DFT results

1. zinc metatitanate (Imma, No. 74): HSE calculated energy gap 4.06 eV [measured: ZnTiO3 (R-3): band gap = 3.1 eV]
2. RbK2Tl2In2I7 (I4/mmm): HSE calculated energy gap 2.47 eV
3. K2(HCO3)F·H2O (P21/m): r2SCAN+rVV10 calculated energy gap 5.59 eV
4. FeSiP6 (C2/m, No. 12): HSE calculated energy gap 0.20 eV
5. Mg3SeS2 (Immm, No. 71): r²SCAN calculated energy gap 2.95 eV
6. ThFeB4 (Pbam, No. 55): r²SCAN calculated energy gap 0.00 eV
7. SnTeO4F2 (Pbcn): HSE calculated energy gap 3.45 eV
8. Zn26PdO27 (I4/mmm, No. 139): r2SCANh calculated energy gap 1.43 eV